| Crystal | Symmetry | System | Method | Surface energy [J/m²] |
|---|---|---|---|---|
| Ag₈Hg₃FeGe₄O₁₆ | #44 | (010) facet | r2SCAN | 0.62 |